Computed values

Calculations on the reaction Hf(N(CH3)2)2(Cp)* → Hf(N(CH3)2)(Cp)* + N(CH3)2* on Si-terminated HfSi(210) (axes b < c < a) with rev-vdW-DF2 (remark: this method missed its lab check) yield an activation barrier relative to the adsorbed reactant of 1.08 eV.

Calculations on a kink in a step parallel to the [1-11] direction on the (110) facet of ruthenium aluminide (RuAl) (Pm-3m) (kink on the unreconstructed (6 5 -2) vicinal surface (kink–kink distance 8.6 Å, terraces 8.0 Å wide), 0.5 Al atoms in excess of bulk and terrace stoichiometry, mean over Ru with coordination number 10 within 3.09 Å) with PBEsol yield a displacement u⊥ from the bulk lattice site (normal to the vicinal plane, positive outwards) of -0.04 Å, an average relative bond-length change Δd/d_bulk of -0.8 % and an εd − EF (occupied states only) of -1.89 eV.

Calculations on Re on Si's site in α-quartz SiO2 (P3221) (charge +1, spin 1, about C2 symmetry, nucleus: O with 1 Si at 1.66 Å and 1 Re at 1.83 Å, 1.83 Å from the atom with the most spin, mean of 2 alike) with PBEsol on HSE06 geometries yield an isotropic ¹⁷O hyperfine constant A_iso of -3.31 MHz, a ¹⁷O anisotropic hfi parameter (A∥ − a)/2 of 7.11 MHz, a ¹⁷O nuclear quadrupole coupling e²Qq/h of -5.06 MHz and a Voronoi spin population of the atom of 0.181 electrons.

Calculations on a substitutional silver impurity in carbon (C) (Fd-3m) (charge -2, spin 1/2, about Cs symmetry, nucleus: C with 4 C at 1.49 to 1.56 Å, 1.49 Å from the atom with the most spin, mean of 3 alike) with HSE06 yield a ¹³C isotropic hyperfine parameter a_iso of -18.7 MHz, a b(¹³C) (where A∥ = a + 2b) of -0.53 MHz, a Voronoi spin population of the atom of -0.004 electrons, a net s-electron spin within the atom's projector augmented-wave sphere of -0.003 electrons and a p-projected spin magnetization within the atom's PAW sphere of -0.012 electrons.

With r²SCAN ΔSCF on r²SCAN+rVV10 geometries, we obtain for a C atom (bonded to 3 H and Si; one of 3 alike) of intact adsorbed SiMe3F on Ir(111) with a quarter monolayer of O adsorbed at fcc hollows in a (2×2) pattern (0.98 nm⁻² coverage) (remark: not checked against measurements; the hole is probably overscreened in this small cell) a core-level C 1s binding-energy shift (relative to C bonded to 3 H and Si in gaseous SiMe3F, after adding the adsorbate-free surface's work function) of -0.51 eV and a final-state (screening) part of the C 1s shift (relative to C bonded to 3 H and Si in gaseous SiMe3F, after adding the adsorbate-free surface's work function) of -1.37 eV.

Calculations on the reaction Rh(CH2CHCH2)(CO)2* → Rh(CH2CHCH)(CO)2* + H* on Si-terminated MnP-type RhSi(011) (axes b < a < c) precovered with 7.6 I per nm² (1.58 nm² cell) with optB88-vdW//rev-vdW-DF2 (remark: the same calculation in rev-vdW-DF2 missed its lab check on clean surfaces' barriers; the layer rearranges into a higher form than its reference, and a lower one may exist; only an estimate, as no saddle converged; it binds differently on the clean surface) yield a ΔETS relative to the clean surface (gas-phase reference for both) of 3.71 eV.

Calculations on an O atom (bonded to 2 In and 1 Ga; 3.52 Å from the defect) at an O vacancy holding one H (charge -1; as H on metal; the missing O was bonded to 1 In and 2 Ga; nearest metals Ga at 1.8 Å, Ga at 2.0 Å, In at 2.5 Å, Zn at 3.3 Å and Ga at 3.4 Å) in non-crystalline In–Ga–Zn oxide with [In]:[Ga]:[Zn] = 1:4:1 with LAK on r²SCAN geometries (remark: such values missed their lab check; a learned potential made the glass; it may ionize in a larger cell; metals trap two of the electrons, and in HSE06 such forms are almost never as stable as charge +1) yield a C_Q (e²qQ/h) of ¹⁷O of 4.58 MHz.

Calculations on the reaction Co(tmeda)Cl2* → CoCl2* + tmeda* on Si-terminated CoSi2(111) precovered with 8.1 H per nm² (1.49 nm² cell, tmeda: tetramethylethylenediamine) with rev-vdW-DF2 (remark: the layer has a lower arrangement that the search missed) yield a Co–N distance in the transition state, breaking bond of 3.25 Å, a ν_imag of the transition state (magnitude, slab frozen) of 56 cm-1, a net Bader charge on the adsorbate in the activated complex of -0.80 e and a zero-point vibrational energy correction to the forward reaction barrier of -0.03 eV.

Calculations on the gas-phase dissociative ionization e⁻ + SbCl2(NEtMe) → SbCl(NEtMe) + Cl⁺ + 2 e⁻ with CCSD(T)//ωB97X-D3(BJ) (remark: not checked against measurements) yield a thermochemical threshold Eth(0 K) of 16.41 eV.

With r²SCAN molecular dynamics, we obtain for the recoil ejection of HfF from the surface of m-HfO2(001), bare and reconstructed, then with O replaced by 2 F at 11.4 per nm² (single trajectory, E_recoil = 20.23 eV, HfF with its bridging ligands kicked collectively along the outward normal, 2 Hf–O + 4 Hf–F + 1 F–Hf bonds to the surface, Hf depth 1.22 Å below the top atom, cell area 1.06 nm², 0 K, leaving fragment = kicked atoms + ligands still attached − any lost) (remark: may be off, as the trajectory didn't conserve energy well) a maximum decelerating force on the outgoing fragment of 7.45 eV/Å and a height gained by the departing fragment at the maximum pull-back force of 0.58 Å.

With r²SCAN+rVV10, we obtain for the band of the Si-H stretch of SiH bonded to three Si (2 modes per cell) beside the reacting site before the step B2H6(g) → BH3* + BH3(g) (at two neighbouring top atoms (bare Si and bare Si)) on otherwise H-terminated Si(111) (slab model with a cell area of 1.2 nm²) an intensity-weighted band centre (harmonic) of 2148 cm-1, an anharmonicity-corrected wavenumber (Morse model) of 2069 cm-1 and a harmonic wavenumber after deuteration (H → D) of 1545 cm-1.

Calculations on the vacancy–lanthanum complex (v_O–La_Hf) in zircon-type hafnium silicate (charge -2, spin 1/2, about Cs symmetry, nucleus: Si with 3 O at 1.70 to 1.72 Å, 2.99 Å from the atom with the most spin) with DD-PBE0 on HSE06 geometries yield a Voronoi spin population of the atom of 0.136 electrons.